## monoclinic W3Si5C8 in Cm, #8, neutral W-site vacancy (site 3 of 3), periodic cell with 32 atoms
r2SCAN+SOC results
density of states within about 0.4 eV of the Fermi level: 0.162 states/eV per atom